## amorphous Ga-Zn oxide (Ga:Zn = 5:1), O atom (bonded to 2 Ga and 1 Zn; 3.85 Å from the defect) at interstitial H (charge +1; as a hydroxyl; nearest metals Ga at 2.3 Å, Zn at 2.4 Å, Zn at 2.8 Å, Ga at 3.0 Å and Ga at 3.3 Å)
LAK on r2SCAN geometries results
remark: such values missed their lab check; a learned potential made the glass
¹⁷O QCC (C_Q): 6.29 MHz

## amorphous In-Ga-Zn oxide (In:Ga:Zn = 1:4:1), O atom (bonded to 3 Ga at 1.80 to 1.93 Å), defect-free, quenched sample 7
LAK on r2SCAN geometries results
remark: such values missed their lab check; a learned potential made the glass
¹⁷O QCC (C_Q): 5.00 MHz

## a-InGaZnO (In:Ga:Zn = 1:1:2), O atom (bonded to 2 Ga and 2 Zn; to 2 Ga and 1 Zn without the defect; 3.34 Å from the defect) at an O vacancy (charge 0; the missing O was bonded to 1 Ga and 2 Zn; nearest metals Zn at 1.6 Å, Ga at 1.6 Å, Zn at 2.1 Å, Zn at 3.3 Å and Ga at 3.3 Å)
HSE06 on r2SCAN geometries results
remark: such values missed their lab check; a learned potential made the glass; includes a lasting rearrangement of the glass
¹⁷O QCC (C_Q): 4.20 MHz

## non-crystalline In-Ga oxide of metal composition In:Ga = 1:5, O atom (bonded to 3 Ga; 2.90 Å from the defect) at an O vacancy (charge 0; the missing O was bonded to 4 Ga; nearest metals Ga at 1.9 Å, Ga at 1.9 Å, Ga at 2.4 Å, Ga at 2.8 Å and Ga at 3.1 Å)
r2SCAN results
remark: such values missed their lab check; a learned potential made the glass; includes a lasting rearrangement of the glass
¹⁷O QCC (C_Q): 6.70 MHz
quadrupolar asymmetry parameter η_Q: 0.28

## amorphous Ga-Zn oxide (Ga:Zn = 2:1), O atom (of a hydroxyl; neighbours Ga at 1.93 Å (which has 5 O), Zn at 2.18 Å (5 O), Zn at 2.24 Å (5 O); H at 0.971 Å; 0.97 Å from the defect) at interstitial H (charge +1; as a hydroxyl; nearest metals Ga at 2.3 Å, Zn at 2.6 Å, Zn at 2.6 Å, Ga at 3.0 Å and Zn at 3.3 Å)
HSE06 on r2SCAN geometries results
remark: such values missed their lab check; a learned potential made the glass
¹⁷O QCC (C_Q): -5.46 MHz
quadrupolar asymmetry parameter η_Q: 0.71

## amorphous In-Ga-Zn oxide (In:Ga:Zn = 1:3:6), O atom (bonded to 4 Zn at 1.93 to 2.06 Å), defect-free, quenched sample 8
r2SCAN with semicore states results
remark: such values missed their lab check; a learned potential made the glass
¹⁷O QCC (C_Q): 1.92 MHz

## amorphous In-Zn oxide (In:Zn = 5:1), O atom (bonded to 3 In and 1 Zn at 2.02 to 2.29 Å), defect-free, quenched sample 4
r2SCAN with semicore states results
remark: such values missed their lab check; a learned potential made the glass
¹⁷O QCC (C_Q): 0.90 MHz

## amorphous In-Ga oxide (In:Ga = 1:2), O atom (bonded to 2 In and 1 Ga; 1.59 Å from the defect) at interstitial H (charge +1; as a hydroxyl; nearest metals Ga at 2.4 Å, Ga at 2.5 Å, In at 2.6 Å, Ga at 2.9 Å and In at 3.3 Å)
LAK on r2SCAN geometries results
remark: such values missed their lab check; a learned potential made the glass; includes a lasting rearrangement of the glass
¹⁷O QCC (C_Q): -3.54 MHz

## amorphous In-Zn oxide (In:Zn = 1:5), O atom (bonded to 1 In and 4 Zn; 2.50 Å from the defect) at an O vacancy holding one H (charge -1; as H on metal; the missing O was bonded to 4 Zn; nearest metals Zn at 1.7 Å, Zn at 1.8 Å, Zn at 1.9 Å, Zn at 2.1 Å and Zn at 3.2 Å)
LAK on r2SCAN geometries results
remark: such values missed their lab check; a learned potential made the glass; it may ionize in a larger cell; metals trap two of the electrons, and in HSE06 such forms are almost never as stable as charge +1
¹⁷O QCC (C_Q): -1.79 MHz

## non-crystalline In-Ga oxide of metal composition In:Ga = 2:1, O atom (bonded to 3 In and 1 Ga; 3.28 Å from the defect) at an O vacancy (charge 0; the missing O was bonded to 2 In and 1 Ga; nearest metals In at 1.7 Å, In at 1.9 Å, Ga at 2.0 Å, In at 3.6 Å and In at 3.8 Å)
r2SCAN results
remark: such values missed their lab check; a learned potential made the glass
¹⁷O QCC (C_Q): -4.58 MHz
quadrupolar asymmetry parameter η_Q: 0.62

## non-crystalline Ga-Zn oxide of metal composition Ga:Zn = 1:2, O atom (bonded to 2 Ga and 1 Zn; 3.43 Å from the defect) at an O vacancy holding two H (charge +2; as one H on metal and a hydroxyl; the missing O was bonded to 4 Zn; nearest metals Zn at 1.8 Å, Zn at 1.9 Å, Zn at 2.1 Å, Zn at 2.4 Å and Zn at 3.4 Å)
r2SCAN results
remark: such values missed their lab check; a learned potential made the glass
¹⁷O QCC (C_Q): 4.64 MHz
quadrupolar asymmetry parameter η_Q: 0.88

## non-crystalline In-Zn oxide of metal composition In:Zn = 1:3, O atom (neighbours Zn at 1.89 Å (which has 3 O), Zn at 1.95 Å (4 O), Zn at 1.97 Å (5 O), In at 2.14 Å (5 O); 2.17 Å from the defect) at an O vacancy (charge 0; the missing O was bonded to 1 In and 3 Zn; nearest metals In at 1.7 Å, Zn at 1.8 Å, Zn at 2.1 Å, Zn at 2.5 Å and In at 3.3 Å)
HSE06 on r2SCAN geometries results
remark: such values missed their lab check; a learned potential made the glass; it may ionize in a larger cell
¹⁷O QCC (C_Q): -2.24 MHz
quadrupolar asymmetry parameter η_Q: 0.34

## non-crystalline In-Zn oxide of metal composition In:Zn = 1:2, O atom (bonded to 4 In; 2.63 Å from the defect) at an O vacancy holding one H (charge -1; as H on metal; the missing O was bonded to 2 In and 2 Zn; nearest metals Zn at 1.9 Å, In at 2.1 Å, In at 2.3 Å, Zn at 2.7 Å and Zn at 3.2 Å)
r2SCAN results
remark: such values missed their lab check; a learned potential made the glass; it may ionize in a larger cell; metals trap two of the electrons, and in HSE06 such forms are almost never as stable as charge +1
¹⁷O QCC (C_Q): 2.45 MHz
quadrupolar asymmetry parameter η_Q: 0.64

## amorphous In-Ga-Zn oxide (In:Ga:Zn = 2:1:1), O atom (bonded to 2 In and 2 Zn; 2.61 Å from the defect) at an O vacancy with one H 2.1 Å away (charge -1; as H on metal; the missing O was bonded to 2 Ga and 1 Zn; the metals nearest to the vacant site are Ga at 1.6 Å, Zn at 1.9 Å, Ga at 1.9 Å, Ga at 2.7 Å and Zn at 3.4 Å)
HSE06 on r2SCAN geometries results
remark: such values missed their lab check; a learned potential made the glass; it may ionize in a larger cell; metals trap two of the electrons, and in HSE06 such forms are almost never as stable as charge +1
¹⁷O QCC (C_Q): 2.01 MHz

## amorphous In-Ga oxide (In:Ga = 3:1), O atom (bonded to 3 In at 2.09 to 2.15 Å), defect-free, quenched sample 5
LAK on r2SCAN geometries results
remark: such values missed their lab check; a learned potential made the glass
¹⁷O QCC (C_Q): 4.47 MHz

## non-crystalline In-Zn oxide of metal composition In:Zn = 2:1, O atom (bonded to 4 In; 3.24 Å from the defect) at an O vacancy holding one H (charge +1; as H on metal; the missing O was bonded to 3 In and 1 Zn; nearest metals Zn at 2.0 Å, In at 2.1 Å, In at 2.2 Å, In at 2.8 Å and In at 3.5 Å)
LAK on r2SCAN geometries results
remark: such values missed their lab check; a learned potential made the glass
¹⁷O QCC (C_Q): 2.13 MHz